{"formula": "Fe1 Ga5 Ni4", "sg": "P4/mmm, tetragonal", "xc": "PBEsol", "enthalpy of formation [eV per atom]": -0.37}
{"formula": "Cu1 Pd1 Sc2", "sg": "P4/mmm, tetragonal", "xc": "PET-OMAD-S (machine-learned potential)", "atomic volume [Å³ per atom]": 17.0}